- dissociative electron capture by gaseous NbF$_3$Cl$_2$ to give NbF$_3$Cl + Cl⁻: CCSD(T)//ωB97X-D3(BJ) (remark: not checked against measurements) thermodynamic threshold (T = 0 K) -0.07 eV
- gas-phase dissociative ionization e⁻ + Hdmamp → (CH3)2NCH2C(CH3)2⁺ (rearranged) + OH + 2 e⁻, parent molecule: 1-dimethylamino-2-methyl-2-propanol: CCSD(T)//ωB97X-D3(BJ) thermodynamic threshold (T = 0 K) 9.49 eV
- ionizing electron–Cr(CO)$_5$(N$_2$) collision producing Cr(CO)$_4$(N$_2$) + CO⁺ + 2e in the gas phase: ωB97M-V//ωB97X-D3(BJ) thermodynamic threshold (T = 0 K) 15.75 eV
- gas-phase dissociative electron attachment e⁻ + MoO2H(iPr-amd) → MoO2(iPr-amd) + H⁻, iPr-amd: N,N'-diisopropylacetamidinato: r²SCAN-D4//ωB97X-D3(BJ) (remark: not checked against measurements) thermodynamic threshold (T = 0 K) 1.79 eV
- the gas-phase dissociative electron attachment e⁻ + ZrCl3(NiPr2) → ZrCl2(NiPr2) + Cl⁻: r²SCAN-D4//ωB97X-D3(BJ) (remark: not checked against measurements) thermodynamic threshold (T = 0 K) 1.54 eV
- gas-phase ion-pair formation e⁻ + YCl$_3$(py) → YCl$_3$⁻ + pyridine⁺ + e⁻, py: pyridine: PBE0-D3(BJ)//ωB97X-D3(BJ) (remark: not checked against measurements) thermodynamic threshold (T = 0 K) 9.03 eV
- gas-phase dissociative ionization e⁻ + SiF(NMe2) → SiF + NMe2⁺ (rearranged) + 2 e⁻: CCSD(T)//ωB97X-D3(BJ) (remark: not checked against measurements) thermodynamic threshold (T = 0 K) 9.96 eV
- gas-phase dissociative ionization e⁻ + InBr3(OMe2) → InBr2(OMe2)⁺ + Br + 2 e⁻: CCSD(T)//ωB97X-D3(BJ) (remark: not checked against measurements) thermodynamic threshold (T = 0 K) 10.18 eV
- the gas-phase dissociative ionization e⁻ + NbF5(NCMe) → NbF4(NCMe)⁺ + F + 2 e⁻, NCMe: acetonitrile: ωB97M-V//ωB97X-D3(BJ) (remark: not checked against measurements) thermodynamic threshold (T = 0 K) 12.14 eV
- gas-phase dissociative electron attachment e⁻ + V(NtBu)H3 → VH3⁻ + NtBu: ωB97M-V//ωB97X-D3(BJ) (remark: not checked against measurements; unsure, as CCSD(T) disagrees; the double hybrid and the other functionals disagree) thermodynamic threshold (T = 0 K) 2.32 eV
- electron-induced heterolytic cleavage of an isolated InCl$_2$(NC$_4$H$_8$) molecule into Cl⁻ and the ion–neutral complex InCl(NC$_4$H$_8$)⁺, ligand: pyrrolidino: CCSD(T)//ωB97X-D3(BJ) (remark: not checked against measurements) thermodynamic threshold (T = 0 K) 5.05 eV
- the gas-phase dissociative electron attachment e⁻ + BMe2(NC4H8) → BMe(NC4H8) + CH3⁻, ligand: pyrrolidino: r²SCAN-D4//ωB97X-D3(BJ) (remark: not checked against measurements) thermodynamic threshold (T = 0 K) 4.17 eV